First-principles data

formula & space group & method & computed least direct gap by G0W0 with spin-orbit coupling [eV] & computed excess of the least direct gap over the band gap by G0W0 with spin-orbit coupling [eV] \\
\hline
wurtzite BeTe & P63mc & G₀W₀@r2SCAN (with r2SCAN's spin-orbit coupling added) & 3.75 & 0.61 \\
orthorhombic ZnB₂Se₄ & Pban, #50 & G₀W₀@r2SCAN (with r2SCAN's spin-orbit coupling added) & 3.31 & 0.04 \\
MgSi$_3$P$_2$ & I-4m2, tetragonal & G₀W₀@r2SCAN & 1.00 & 0.00 \\
zinc blende gallium phosphide & - & G₀W₀@r2SCAN (with r2SCAN's spin-orbit coupling added) & 2.86 & 0.47 \\
wurtzite-derived zinc silicon nitride & - & G₀W₀@r2SCAN (with r2SCAN's spin-orbit coupling added) & 5.55 & 0.32 \\
B1 magnesium sulfide & - & G₀W₀@r2SCAN & 5.72 & 0.94 \\
RbPbNb3WO12 & R3m & G₀W₀@r2SCAN (with r2SCAN's spin-orbit coupling added) & 3.75 & 0.02 \\
chalcopyrite magnesium silicon phosphide & - & G₀W₀@r2SCAN & 2.34 & 0.00 \\
TlGaO$_3$ & P6$_3$/mmc, hexagonal & G₀W₀@r2SCAN (with r2SCAN's spin-orbit coupling added) & 1.79 & 0.10 \\
TlNbI$_3$Br$_3$ & R3, rhombohedral & G₀W₀@r2SCAN (with r2SCAN's spin-orbit coupling added) & 1.56 & 0.00 \\
LiSiON & Pca2$_1$, orthorhombic & G₀W₀@r2SCAN & 8.33 & 0.00 \\